V_O + F near the interface of a-Al2O3 on a-SiO2, 2.6 Å into the amorphous Al2O3 from interface 1 by HISS (remark: one site in one model; shallow levels aren't counted; includes a wider rearrangement of the stack) -> stable charge with the Fermi level at the VBM of amorphous Al2O3 1 e, stable charge with the Fermi level at the CBM of amorphous Al2O3 -1 e